DFT results

With SOGGA, we obtain for monoclinic MnS6F2 [C2/m] (remark: not the ground state; doubtful: it includes the strain energy of another functional's geometry) an enthalpy of formation of -0.6 eV per atom. Calculations on cubic Ba2MgMoO6 [Fm-3m] with PBEsol yield an enthalpy of formation of -2.8 eV per atom. Calculations on tetragonal WMo2Co2 [I4mm] with r2SCAN+rVV10 (remark: doubtful: it includes the strain energy of another functional's geometry) yield an enthalpy of formation of 0.1 eV per atom. With SOGGA, we obtain for tetragonal Ti3Ru4Al [I4/mmm] (remark: doubtful: it includes the strain energy of another functional's geometry) an enthalpy of formation of -0.8 eV per atom.